Relaxed structures from a DFT study of Ga at the coincidence interface of Cu(111) with bcc Ta(110)

They can include metastable forms and reference structures, such as a clean host or a free molecule. Learned potentials proposed many of the starting structures, and made any amorphous part.

A periodic cell (Cu97GaTa40), relaxed in r2SCAN with the first 24 atoms held:
138
Lattice="7.5846 4.379 0 -2.5282 8.7579 0 0.9129 1.7468 23.9855" pbc="T T T"
Ta 0.338 3.872 20.048
Ta 3.619 4.77 20.002
Ta 6.896 5.652 20.015
Ta 4.634 7.392 20.05
Ta -0.975 8.268 20.037
Ta 0.043 10.903 19.997
Ta 3.338 11.817 20.033
Ta 1.357 6.507 20.109
Ta 2.33 9.189 20.098
Ta 5.619 10.016 20.083
Cu 1.108 2.26 22.237
Cu 2.27 4.449 22.222
Cu 5.094 4.63 22.236
Cu 1.385 11.192 22.22
Cu 3.554 6.615 22.31
Cu 6.22 6.824 22.319
Cu 0.084 9.008 22.298
Cu 5.026 13.202 22.303
Cu 4.904 8.844 22.408
Cu 3.815 10.988 22.425
Cu 6.289 11.154 22.401
Cu 7.389 9.021 22.455
Cu 1.112 6.769 22.619
Cu 2.482 8.844 22.604
Cu 2.815 2.086 0.336
Cu 0.258 2.041 0.41
Cu 4.071 4.244 0.399
Cu 6.596 4.234 0.39
Cu -0.964 8.668 0.374
Cu 2.813 10.81 0.414
Cu 1.53 4.206 0.499
Cu 5.318 6.416 0.503
Cu 1.539 8.646 0.505
Cu 4.082 8.597 0.512
Cu 5.359 10.836 0.453
Cu -1.022 4.238 0.591
Cu 2.812 6.378 0.553
Cu 0.253 6.458 0.601
Cu 1.569 1.339 2.462
Cu 2.831 3.512 2.495
Cu 5.356 3.514 2.478
Cu 6.62 5.695 2.499
Cu 1.548 10.096 2.506
Cu 4.066 10.077 2.522
Cu 5.353 12.282 2.485
Cu 0.282 3.497 2.552
Cu -1.014 5.699 2.603
Cu 1.529 5.683 2.586
Cu 4.077 5.682 2.553
Cu 0.264 7.91 2.57
Cu 2.787 7.878 2.563
Cu 5.312 7.87 2.59
Cu 0.311 0.594 4.545
Cu 1.572 2.786 4.561
Cu 4.097 2.784 4.559
Cu 0.262 4.959 4.632
Cu 2.81 4.966 4.598
Cu 5.36 4.969 4.558
Cu 1.521 7.145 4.637
Cu 4.046 7.146 4.626
Cu -0.999 7.153 4.635
Cu 6.603 7.153 4.591
Cu 2.8 9.331 4.6
Cu 5.307 9.33 4.646
Cu 0.287 9.355 4.594
Cu 4.088 11.527 4.559
Cu 2.834 2.05 6.632
Cu 0.316 2.061 6.593
Cu 1.545 4.246 6.645
Cu 4.089 4.243 6.605
Cu 6.633 4.216 6.581
Cu 5.33 6.437 6.625
Cu 2.826 10.768 6.622
Cu 0.266 6.411 6.72
Cu 2.786 6.417 6.703
Cu -0.97 8.601 6.675
Cu 1.542 8.588 6.688
Cu 4.047 8.586 6.734
Cu 6.587 8.617 6.687
Cu 5.321 10.776 6.713
Cu 2.813 3.549 8.646
Ga 6.64 5.684 8.61
Cu 2.829 12.201 8.594
Cu 0.31 3.525 8.707
Cu 4.081 5.72 8.701
Cu 1.554 10.025 8.688
Cu -0.974 10.091 8.692
Cu -0.969 5.693 8.81
Cu 1.552 5.685 8.811
Cu 0.284 7.869 8.789
Cu 5.36 7.902 8.791
Cu 4.054 10.017 8.831
Cu 5.325 12.213 8.758
Cu 2.806 7.84 8.871
Cu 5.409 4.863 10.585
Cu 1.519 11.555 10.576
Cu 1.645 2.845 10.794
Cu 6.734 7.034 10.765
Cu 0.191 9.432 10.761
Cu 5.313 13.661 10.819
Cu 0.319 4.856 10.89
Cu 2.994 5.063 10.879
Cu -1.014 7.227 10.881
Cu 5.438 9.412 10.942
Cu 3.934 11.416 10.916
Cu 1.453 7.047 10.974
Cu 4.277 7.231 10.969
Cu 2.633 9.241 10.982
Ta 0.953 1.712 13.114
Ta 1.935 4.334 13.148
Ta 5.25 5.25 13.087
Ta 1.746 11.32 13.087
Ta -0.308 6.092 13.182
Ta 2.957 6.953 13.195
Ta 6.252 7.881 13.154
Ta 0.729 8.684 13.16
Ta 4.002 9.583 13.194
Ta 5.017 12.218 13.158
Ta 0.325 3.901 15.441
Ta 3.613 4.764 15.408
Ta 6.895 5.658 15.403
Ta -0.942 8.274 15.443
Ta 0.077 10.894 15.395
Ta 3.355 11.785 15.423
Ta 1.337 6.523 15.481
Ta 4.615 7.396 15.463
Ta 2.351 9.153 15.473
Ta 5.627 10.028 15.476
Ta 0.957 1.707 17.719
Ta 1.968 4.339 17.735
Ta 5.247 5.212 17.718
Ta 1.704 11.34 17.721
Ta 4.999 12.22 17.75
Ta -0.31 6.079 17.8
Ta 2.971 6.971 17.785
Ta 6.26 7.834 17.763
Ta 0.7 8.71 17.774
Ta 3.982 9.598 17.794

A periodic cell (Cu97GaTa40), relaxed in r2SCAN with the first 24 atoms held:
138
Lattice="7.5846 4.379 0 -2.5282 8.7579 0 0.9129 1.7468 23.9855" pbc="T T T"
Ta 0.338 3.872 20.048
Ta 3.619 4.77 20.002
Ta 6.896 5.652 20.015
Ta 4.634 7.392 20.05
Ta -0.975 8.268 20.037
Ta 0.043 10.903 19.997
Ta 3.338 11.817 20.033
Ta 1.357 6.507 20.109
Ta 2.33 9.189 20.098
Ta 5.619 10.016 20.083
Cu 1.108 2.26 22.237
Cu 2.27 4.449 22.222
Cu 5.094 4.63 22.236
Cu 1.385 11.192 22.22
Cu 3.554 6.615 22.31
Cu 6.22 6.824 22.319
Cu 0.084 9.008 22.298
Cu 5.026 13.202 22.303
Cu 4.904 8.844 22.408
Cu 3.815 10.988 22.425
Cu 6.289 11.154 22.401
Cu 7.389 9.021 22.455
Cu 1.112 6.769 22.619
Cu 2.482 8.844 22.604
Cu 2.821 2.088 0.335
Cu 0.263 2.042 0.412
Cu 4.077 4.246 0.401
Cu 6.602 4.236 0.392
Cu -0.958 8.67 0.373
Cu 2.82 10.812 0.415
Cu 1.535 4.208 0.498
Cu 5.324 6.418 0.506
Cu 1.546 8.648 0.504
Cu 4.09 8.6 0.511
Cu 5.365 10.839 0.453
Cu -1.016 4.24 0.593
Cu 2.818 6.381 0.551
Cu 0.26 6.459 0.6
Cu 1.578 1.341 2.464
Cu 2.839 3.513 2.495
Cu 5.366 3.518 2.482
Cu 6.629 5.7 2.508
Cu 1.559 10.099 2.503
Cu 4.079 10.083 2.522
Cu 5.364 12.288 2.487
Cu 0.292 3.5 2.554
Cu -1.002 5.704 2.602
Cu 1.54 5.685 2.583
Cu 4.086 5.685 2.555
Cu 0.277 7.911 2.566
Cu 2.801 7.882 2.56
Cu 5.323 7.875 2.592
Cu 0.324 0.6 4.554
Cu 1.581 2.785 4.565
Cu 4.109 2.785 4.557
Cu 0.277 4.964 4.63
Cu 2.823 4.964 4.597
Cu 5.372 4.972 4.567
Cu 1.542 7.148 4.629
Cu 4.065 7.149 4.629
Cu -0.981 7.16 4.633
Cu 6.616 7.16 4.599
Cu 2.819 9.337 4.594
Cu 5.326 9.34 4.644
Cu 0.301 9.356 4.587
Cu 4.104 11.537 4.563
Cu 2.845 2.05 6.627
Cu 0.322 2.062 6.608
Cu 1.56 4.245 6.643
Cu 4.109 4.244 6.61
Cu 6.652 4.235 6.598
Cu 5.363 6.432 6.641
Cu 2.845 10.786 6.62
Cu 0.282 6.415 6.711
Cu 2.809 6.41 6.693
Cu -0.958 8.611 6.675
Cu 1.556 8.598 6.67
Cu 4.076 8.595 6.721
Cu 6.606 8.617 6.695
Cu 5.342 10.787 6.713
Cu 2.833 3.548 8.641
Cu 6.667 5.692 8.615
Cu 2.864 12.232 8.597
Cu 0.325 3.51 8.702
Cu 4.128 5.706 8.7
Cu -0.969 10.095 8.685
Cu 1.568 10.05 8.682
Cu 5.338 12.236 8.748
Cu -0.954 5.696 8.809
Cu 1.563 5.669 8.809
Cu 0.287 7.878 8.785
Cu 5.404 7.887 8.794
Cu 4.085 10.034 8.828
Ga 2.828 7.838 8.901
Cu 5.459 4.901 10.58
Cu 1.556 11.585 10.572
Cu 1.669 2.856 10.781
Cu 6.762 7.035 10.752
Cu 0.21 9.457 10.764
Cu 5.34 13.673 10.791
Cu 0.328 4.857 10.885
Cu 3.029 5.065 10.898
Cu -1.004 7.239 10.878
Cu 3.953 11.435 10.902
Cu 1.452 7.042 10.995
Cu 4.315 7.235 10.999
Cu 2.641 9.255 11.008
Cu 5.451 9.43 10.957
Ta 0.948 1.718 13.105
Ta 1.925 4.343 13.145
Ta 5.221 5.24 13.085
Ta 6.241 7.871 13.147
Ta 1.721 11.312 13.084
Ta -0.323 6.089 13.18
Ta 2.952 6.964 13.206
Ta 0.712 8.681 13.163
Ta 4.006 9.594 13.204
Ta 5.014 12.229 13.152
Ta 0.316 3.902 15.438
Ta 3.604 4.765 15.409
Ta 6.887 5.659 15.397
Ta -0.951 8.277 15.444
Ta 0.067 10.897 15.395
Ta 3.348 11.788 15.418
Ta 1.327 6.525 15.481
Ta 4.61 7.397 15.464
Ta 2.344 9.157 15.475
Ta 5.621 10.031 15.478
Ta 0.953 1.709 17.718
Ta 1.964 4.34 17.734
Ta 5.243 5.213 17.718
Ta 1.7 11.341 17.721
Ta 4.995 12.223 17.749
Ta -0.313 6.079 17.8
Ta 2.967 6.972 17.786
Ta 6.257 7.835 17.762
Ta 0.696 8.711 17.775
Ta 3.979 9.6 17.795

A periodic cell (Cu97GaTa40), relaxed in r2SCAN with the first 24 atoms held:
138
Lattice="7.5846 4.379 0 -2.5282 8.7579 0 0.9129 1.7468 23.9855" pbc="T T T"
Ta 0.338 3.872 20.048
Ta 3.619 4.77 20.002
Ta 6.896 5.652 20.015
Ta 4.634 7.392 20.05
Ta -0.975 8.268 20.037
Ta 0.043 10.903 19.997
Ta 3.338 11.817 20.033
Ta 1.357 6.507 20.109
Ta 2.33 9.189 20.098
Ta 5.619 10.016 20.083
Cu 1.108 2.26 22.237
Cu 2.27 4.449 22.222
Cu 5.094 4.63 22.236
Cu 1.385 11.192 22.22
Cu 3.554 6.615 22.31
Cu 6.22 6.824 22.319
Cu 0.084 9.008 22.298
Cu 5.026 13.202 22.303
Cu 4.904 8.844 22.408
Cu 3.815 10.988 22.425
Cu 6.289 11.154 22.401
Cu 7.389 9.021 22.455
Cu 1.112 6.769 22.619
Cu 2.482 8.844 22.604
Cu 2.812 2.098 0.335
Cu 0.255 2.053 0.414
Cu 6.594 4.246 0.392
Cu 4.068 4.256 0.401
Cu -0.966 8.681 0.374
Cu 2.81 10.822 0.414
Cu 1.527 4.219 0.502
Cu 5.316 6.428 0.506
Cu 4.081 8.61 0.512
Cu 1.538 8.658 0.503
Cu 5.356 10.85 0.452
Cu -1.025 4.25 0.591
Cu 2.81 6.393 0.555
Cu 0.251 6.47 0.599
Cu 1.563 1.361 2.466
Cu 2.823 3.532 2.498
Cu 5.349 3.536 2.48
Cu 6.614 5.717 2.508
Cu 1.542 10.117 2.505
Cu 4.061 10.102 2.519
Cu 5.347 12.306 2.488
Cu 0.276 3.52 2.556
Cu -1.02 5.723 2.597
Cu 1.525 5.707 2.585
Cu 4.072 5.703 2.556
Cu 0.26 7.933 2.567
Cu 2.784 7.902 2.563
Cu 5.307 7.893 2.59
Cu 0.302 0.625 4.555
Cu 1.559 2.813 4.568
Cu 4.083 2.812 4.559
Cu 0.253 4.995 4.626
Cu 2.801 4.994 4.597
Cu 5.349 4.997 4.567
Cu -1.005 7.188 4.63
Cu 1.517 7.179 4.634
Cu 4.043 7.175 4.627
Cu 6.594 7.184 4.597
Cu 0.279 9.384 4.596
Cu 2.794 9.365 4.598
Cu 5.3 9.366 4.639
Cu 4.078 11.562 4.562
Cu 0.296 2.095 6.608
Cu 2.815 2.086 6.639
Cu 1.529 4.286 6.637
Cu 4.076 4.279 6.61
Cu 6.62 4.269 6.598
Cu 5.329 6.467 6.637
Cu 2.807 10.819 6.622
Cu 0.254 6.456 6.715
Cu 2.776 6.455 6.691
Cu -0.99 8.645 6.681
Cu 1.527 8.631 6.689
Cu 4.038 8.622 6.722
Cu 6.58 8.649 6.682
Cu 5.317 10.823 6.702
Cu 5.339 3.522 8.605
Cu 2.79 3.593 8.643
Cu 6.628 5.732 8.608
Cu 1.518 1.37 8.697
Cu 0.292 3.555 8.688
Cu 4.073 5.769 8.679
Cu 1.52 10.089 8.711
Cu -0.969 5.739 8.812
Cu 1.537 5.729 8.789
Cu 0.264 7.922 8.791
Cu 5.362 7.92 8.778
Cu 5.308 12.282 8.762
Cu 2.78 7.876 8.868
Ga 4.042 10.059 8.873
Cu 4.006 2.899 10.611
Cu 5.383 4.974 10.556
Cu 6.718 7.095 10.725
Cu 1.602 2.88 10.775
Cu 0.166 9.495 10.781
Cu 5.262 13.712 10.813
Cu 0.323 4.909 10.868
Cu 2.958 5.135 10.855
Cu -1.021 7.296 10.902
Cu 1.44 7.107 10.957
Cu 4.271 7.287 10.97
Cu 2.605 9.296 11.012
Cu 5.448 9.482 10.984
Cu 3.884 11.5 10.952
Ta 0.961 1.701 13.112
Ta 1.95 4.32 13.133
Ta 5.249 5.214 13.072
Ta 6.247 7.857 13.143
Ta 1.748 11.292 13.105
Ta -0.305 6.077 13.178
Ta 2.953 6.943 13.186
Ta 0.72 8.672 13.165
Ta 4.005 9.572 13.213
Ta 5.037 12.208 13.173
Ta 0.327 3.891 15.433
Ta 3.616 4.753 15.402
Ta 6.894 5.648 15.398
Ta 0.074 10.886 15.4
Ta 3.36 11.774 15.431
Ta 1.34 6.51 15.476
Ta 4.616 7.382 15.457
Ta -0.94 8.264 15.45
Ta 2.351 9.141 15.477
Ta 5.633 10.015 15.48
Ta 0.957 1.705 17.719
Ta 1.969 4.335 17.733
Ta 5.246 5.208 17.716
Ta 1.704 11.336 17.726
Ta -0.307 6.073 17.8
Ta 2.972 6.966 17.782
Ta 6.26 7.829 17.759
Ta 0.701 8.705 17.777
Ta 3.984 9.594 17.798
Ta 5.001 12.216 17.753

A periodic cell (Cu97GaTa40), relaxed in r2SCAN with the first 24 atoms held:
138
Lattice="7.5846 4.379 0 -2.5282 8.7579 0 0.9129 1.7468 23.9855" pbc="T T T"
Ta 0.338 3.872 20.048
Ta 3.619 4.77 20.002
Ta 6.896 5.652 20.015
Ta 4.634 7.392 20.05
Ta -0.975 8.268 20.037
Ta 0.043 10.903 19.997
Ta 3.338 11.817 20.033
Ta 1.357 6.507 20.109
Ta 2.33 9.189 20.098
Ta 5.619 10.016 20.083
Cu 1.108 2.26 22.237
Cu 2.27 4.449 22.222
Cu 5.094 4.63 22.236
Cu 1.385 11.192 22.22
Cu 3.554 6.615 22.31
Cu 6.22 6.824 22.319
Cu 0.084 9.008 22.298
Cu 5.026 13.202 22.303
Cu 4.904 8.844 22.408
Cu 3.815 10.988 22.425
Cu 6.289 11.154 22.401
Cu 7.389 9.021 22.455
Cu 1.112 6.769 22.619
Cu 2.482 8.844 22.604
Cu 2.822 2.09 0.331
Cu 0.263 2.044 0.41
Cu 4.077 4.248 0.398
Cu 6.603 4.238 0.39
Cu -0.957 8.671 0.371
Cu 2.82 10.813 0.412
Cu 1.534 4.209 0.496
Cu 5.324 6.42 0.505
Cu 1.546 8.647 0.503
Cu 4.089 8.6 0.512
Cu 5.364 10.84 0.451
Cu -1.018 4.24 0.593
Cu 2.817 6.382 0.551
Cu 0.258 6.46 0.6
Cu 1.582 1.345 2.456
Cu 2.841 3.517 2.488
Cu 5.368 3.522 2.474
Cu 6.631 5.703 2.503
Cu 1.561 10.1 2.498
Cu 4.079 10.085 2.52
Cu 5.366 12.291 2.483
Cu 0.291 3.502 2.551
Cu -1.006 5.705 2.601
Cu 1.538 5.686 2.581
Cu 4.088 5.689 2.553
Cu 0.278 7.913 2.564
Cu 2.801 7.881 2.563
Cu 5.322 7.877 2.595
Cu 0.333 0.606 4.543
Cu 4.113 2.79 4.542
Cu 1.585 2.79 4.553
Cu 0.271 4.966 4.625
Cu 2.823 4.97 4.59
Cu 5.377 4.978 4.558
Cu 1.54 7.144 4.63
Cu -0.98 7.162 4.632
Cu 4.065 7.15 4.637
Cu 6.617 7.161 4.6
Cu 2.819 9.337 4.592
Cu 5.322 9.341 4.649
Cu 0.307 9.357 4.581
Cu 4.107 11.542 4.555
Cu 0.334 2.071 6.603
Cu 2.852 2.057 6.605
Cu 6.667 4.248 6.579
Cu 1.555 4.256 6.629
Cu 4.113 4.255 6.589
Cu 5.361 6.44 6.646
Cu 2.85 10.785 6.603
Cu 0.283 6.417 6.717
Cu 2.809 6.417 6.707
Cu -0.948 8.617 6.672
Cu 1.566 8.585 6.667
Cu 4.068 8.596 6.738
Cu 6.602 8.621 6.695
Cu 5.343 10.795 6.711
Cu 2.825 3.565 8.605
Cu 6.679 5.71 8.605
Cu 1.58 10.023 8.635
Cu 2.888 12.256 8.552
Cu 0.326 3.526 8.7
Cu 4.124 5.736 8.7
Cu -0.961 10.101 8.681
Cu 5.351 12.247 8.747
Cu -0.95 5.704 8.809
Cu 1.575 5.69 8.809
Cu 0.309 7.875 8.778
Cu 5.393 7.899 8.792
Cu 4.086 10.03 8.822
Cu 2.832 7.847 8.87
Ga 1.581 11.577 10.487
Cu 5.479 4.927 10.567
Cu 1.677 2.855 10.787
Cu 6.772 7.052 10.751
Cu 0.223 9.434 10.75
Cu 5.351 13.681 10.798
Cu 0.343 4.869 10.886
Cu 3.026 5.081 10.894
Cu -0.997 7.234 10.88
Cu 5.45 9.421 10.95
Cu 3.979 11.446 10.903
Cu 1.468 7.063 10.968
Cu 4.308 7.231 10.968
Cu 2.666 9.241 10.983
Ta 0.949 1.718 13.113
Ta 5.234 5.248 13.086
Ta 1.707 11.307 13.09
Ta 1.92 4.35 13.154
Ta -0.325 6.084 13.184
Ta 2.961 6.963 13.191
Ta 6.245 7.871 13.152
Ta 0.712 8.667 13.164
Ta 4.005 9.592 13.198
Ta 5.026 12.227 13.164
Ta 0.319 3.902 15.444
Ta 3.606 4.767 15.412
Ta 6.889 5.659 15.403
Ta 0.066 10.894 15.401
Ta 3.348 11.787 15.421
Ta 1.332 6.525 15.48
Ta 4.612 7.397 15.461
Ta -0.949 8.272 15.45
Ta 2.344 9.157 15.473
Ta 5.62 10.03 15.481
Ta 0.955 1.709 17.719
Ta 1.966 4.342 17.736
Ta 5.243 5.213 17.721
Ta 1.701 11.342 17.721
Ta -0.312 6.079 17.803
Ta 2.968 6.973 17.789
Ta 6.257 7.835 17.763
Ta 0.698 8.71 17.775
Ta 3.979 9.6 17.796
Ta 4.994 12.221 17.751

A slab (Cu97GaTa40), relaxed in r2SCAN with the first 24 atoms held:
138
Lattice="7.5846 4.379 0 -2.5282 8.7579 0 0 0 34.55" pbc="T T F"
Ta 2.571 2.145 13.294
Ta 0.338 3.872 13.345
Ta 3.619 4.77 13.299
Ta 6.896 5.652 13.312
Ta 4.634 7.392 13.348
Ta -0.975 8.268 13.334
Ta 3.338 11.817 13.331
Ta 1.357 6.507 13.406
Ta 2.33 9.189 13.396
Ta 5.619 10.016 13.38
Cu 1.108 2.26 15.534
Cu 3.913 2.434 15.518
Cu 2.27 4.449 15.52
Cu 5.094 4.63 15.534
Cu 7.554 4.444 15.601
Cu 3.554 6.615 15.607
Cu 6.22 6.824 15.617
Cu 0.084 9.008 15.596
Cu -1.296 6.775 15.698
Cu 4.904 8.844 15.705
Cu 3.815 10.988 15.722
Cu -0.196 4.642 15.753
Cu 1.112 6.769 15.916
Cu 2.482 8.844 15.901
Ta 0.95 1.711 6.494
Ta 4.236 2.576 6.497
Ta 1.959 4.341 6.498
Ta 5.245 5.206 6.495
Ta -0.319 6.086 6.509
Ta 2.972 6.966 6.508
Ta 6.254 7.838 6.502
Ta 0.695 8.709 6.507
Ta 3.988 9.589 6.51
Ta 4.999 12.216 6.501
Ta 2.593 2.144 8.711
Ta 0.313 3.9 8.725
Ta 3.601 4.774 8.712
Ta 6.89 5.649 8.711
Ta 1.326 6.525 8.743
Ta 4.612 7.402 8.733
Ta -0.944 8.272 8.731
Ta 2.342 9.149 8.742
Ta 5.627 10.026 8.744
Ta 3.355 11.776 8.721
Ta 0.956 1.706 11.03
Ta 4.232 2.579 11.037
Ta 1.962 4.342 11.039
Ta 5.24 5.213 11.033
Ta -0.312 6.076 11.094
Ta 2.966 6.974 11.076
Ta 6.252 7.836 11.064
Ta 0.701 8.704 11.075
Ta 3.982 9.598 11.086
Ta 5.002 12.217 11.054
Cu 3.726 3.843 17.626
Cu -0.077 1.613 17.683
Cu 2.477 1.669 17.66
Cu 1.17 3.797 17.704
Cu 6.255 3.812 17.703
Cu 4.981 5.999 17.691
Cu -1.309 8.218 17.736
Cu 2.444 5.963 17.789
Cu 3.729 8.138 17.84
Cu 6.231 8.171 17.793
Cu 2.457 10.406 17.787
Cu 5.001 10.357 17.795
Cu -0.105 5.993 17.875
Cu 1.173 8.216 17.881
Cu 1.206 0.913 19.778
Cu -0.06 3.077 19.807
Cu 2.473 3.101 19.765
Cu 4.987 3.106 19.795
Cu 3.734 5.271 19.799
Cu 6.261 5.279 19.78
Cu 3.71 9.648 19.844
Cu 1.184 9.679 19.843
Cu 4.984 11.85 19.804
Cu -1.353 5.254 19.875
Cu 1.192 5.258 19.85
Cu 2.448 7.447 19.872
Cu 4.989 7.441 19.851
Cu -0.091 7.466 19.874
Cu 1.205 2.366 21.864
Cu 3.724 2.375 21.878
Cu -0.074 4.54 21.904
Cu 2.465 4.549 21.882
Cu 4.994 4.558 21.87
Cu 7.52 4.557 21.861
Cu -1.351 6.736 21.903
Cu 1.183 6.733 21.915
Cu 3.72 6.731 21.906
Cu 6.258 6.734 21.886
Cu -0.077 8.938 21.893
Cu 2.447 8.93 21.905
Cu 4.971 8.918 21.91
Cu 3.716 11.123 21.878
Cu -0.064 1.63 23.944
Cu 2.46 1.634 23.949
Cu 6.251 3.823 23.938
Cu -1.339 8.201 23.947
Cu 1.195 3.816 23.952
Cu 3.725 3.823 23.95
Cu -0.079 6.003 23.961
Cu 2.453 6.005 23.962
Cu 4.989 6.007 23.958
Cu 1.188 8.199 23.964
Cu 3.713 8.193 23.968
Cu 6.246 8.19 23.96
Cu 2.455 10.391 23.956
Cu 4.976 10.383 23.954
Cu 1.194 0.9 26.007
Cu -0.074 3.09 26.016
Cu 2.459 3.09 26.011
Cu 4.99 3.089 26.012
Cu -1.342 5.28 26.011
Cu 1.188 5.275 26.016
Cu 3.72 5.28 26.014
Cu 6.254 5.273 26.01
Cu -0.081 7.464 26.012
Cu 2.447 7.465 26.026
Cu 4.982 7.469 26.024
Cu 1.187 9.655 26.02
Cu 3.717 9.656 26.016
Cu 4.987 11.844 26
Cu 1.192 2.364 28.05
Cu 3.719 2.358 28.053
Cu -0.075 4.546 28.071
Cu 2.457 4.548 28.053
Cu 4.981 4.551 28.051
Cu 7.511 4.552 28.062
Cu 1.19 6.736 28.076
Cu 3.717 6.739 28.06
Cu 6.248 6.734 28.054
Cu -0.075 8.931 28.07
Cu 2.452 8.927 28.059
Cu 4.979 8.925 28.074
Cu 3.715 11.118 28.067
Ga -1.342 6.739 28.274

A slab (Cu98GaTa40), relaxed in r2SCAN with the first 24 atoms held:
139
Lattice="7.5846 4.379 0 -2.5282 8.7579 0 0 0 34.55" pbc="T T F"
Ta 2.571 2.145 13.294
Ta 0.338 3.872 13.345
Ta 3.619 4.77 13.299
Ta 6.896 5.652 13.312
Ta 4.634 7.392 13.348
Ta -0.975 8.268 13.334
Ta 3.338 11.817 13.331
Ta 1.357 6.507 13.406
Ta 2.33 9.189 13.396
Ta 5.619 10.016 13.38
Cu 1.108 2.26 15.534
Cu 3.913 2.434 15.518
Cu 2.27 4.449 15.52
Cu 5.094 4.63 15.534
Cu 7.554 4.444 15.601
Cu 3.554 6.615 15.607
Cu 6.22 6.824 15.617
Cu 0.084 9.008 15.596
Cu -1.296 6.775 15.698
Cu 4.904 8.844 15.705
Cu 3.815 10.988 15.722
Cu -0.196 4.642 15.753
Cu 1.112 6.769 15.916
Cu 2.482 8.844 15.901
Ga 6.89 5.649 4.679
Ta 6.252 7.828 6.432
Ta 5.002 12.226 6.431
Ta 1.093 1.752 6.494
Ta 4.214 2.529 6.484
Ta 1.982 4.388 6.485
Ta 5.103 5.165 6.495
Ta -0.322 6.083 6.48
Ta 2.946 6.996 6.505
Ta 0.723 8.679 6.503
Ta 3.991 9.592 6.481
Ta 2.605 2.144 8.747
Ta 0.307 3.906 8.709
Ta 3.59 4.774 8.748
Ta 6.891 5.649 8.684
Ta 1.319 6.524 8.749
Ta 4.614 7.412 8.728
Ta -0.946 8.263 8.726
Ta 2.349 9.15 8.748
Ta 5.627 10.027 8.713
Ta 3.361 11.77 8.705
Ta 0.95 1.703 11.023
Ta 4.239 2.577 11.036
Ta 1.954 4.343 11.039
Ta 5.247 5.215 11.025
Ta -0.32 6.076 11.083
Ta 2.969 6.976 11.078
Ta 6.254 7.831 11.06
Ta 0.699 8.701 11.077
Ta 3.99 9.598 11.076
Ta 5.001 12.222 11.051
Cu 3.726 3.844 17.624
Cu -0.076 1.615 17.683
Cu 2.477 1.67 17.66
Cu 1.169 3.799 17.704
Cu 6.255 3.813 17.702
Cu 4.982 6.001 17.691
Cu -1.31 8.218 17.736
Cu 2.443 5.965 17.789
Cu 3.728 8.139 17.84
Cu 6.231 8.173 17.793
Cu 2.457 10.407 17.786
Cu 5.001 10.359 17.796
Cu -0.106 5.995 17.875
Cu 1.171 8.217 17.881
Cu 1.206 0.914 19.778
Cu -0.061 3.08 19.809
Cu 2.473 3.103 19.762
Cu 4.987 3.108 19.793
Cu 3.735 5.273 19.797
Cu 6.262 5.281 19.782
Cu 1.183 9.68 19.844
Cu 3.709 9.65 19.846
Cu 4.983 11.851 19.805
Cu -1.354 5.257 19.876
Cu 1.191 5.26 19.85
Cu 2.447 7.449 19.873
Cu 4.989 7.444 19.851
Cu -0.092 7.468 19.877
Cu 1.206 2.369 21.861
Cu 3.724 2.378 21.875
Cu -0.074 4.544 21.906
Cu 2.466 4.552 21.878
Cu 4.995 4.56 21.868
Cu 7.521 4.559 21.862
Cu -1.351 6.739 21.907
Cu 1.182 6.734 21.917
Cu 3.72 6.733 21.902
Cu 6.258 6.739 21.886
Cu -0.077 8.939 21.895
Cu 2.446 8.931 21.907
Cu 4.971 8.922 21.912
Cu 3.717 11.126 21.88
Cu -0.063 1.63 23.94
Cu 2.461 1.635 23.946
Cu 1.198 3.817 23.949
Cu 3.727 3.823 23.945
Cu 6.254 3.822 23.94
Cu -0.08 6.004 23.968
Cu 2.455 6.003 23.961
Cu 4.989 6.006 23.953
Cu -1.338 8.199 23.954
Cu 1.186 8.196 23.966
Cu 3.713 8.192 23.966
Cu 6.246 8.193 23.962
Cu 2.455 10.39 23.953
Cu 4.976 10.385 23.962
Cu 1.193 0.904 26.008
Cu -0.071 3.091 26.009
Cu 2.459 3.094 26.008
Cu 4.986 3.094 26.007
Cu -1.343 5.279 26.021
Cu 1.189 5.279 26.017
Cu 3.721 5.282 26.013
Cu 6.252 5.282 26.005
Cu -0.078 7.47 26.021
Cu 2.45 7.468 26.021
Cu 4.98 7.469 26.018
Cu 1.19 9.662 26.014
Cu 3.714 9.659 26.018
Cu 4.981 11.85 26.012
Cu 1.192 2.366 28.05
Cu 4.984 4.556 28.05
Cu 3.719 2.366 28.052
Cu -0.076 4.553 28.057
Cu 2.455 4.554 28.054
Cu 7.512 4.556 28.05
Cu -1.34 6.744 28.06
Cu 1.187 6.743 28.062
Cu 3.717 6.743 28.059
Cu 6.247 6.744 28.052
Cu -0.075 8.934 28.056
Cu 2.452 8.933 28.06
Cu 4.979 8.932 28.061
Cu 3.717 11.124 28.055
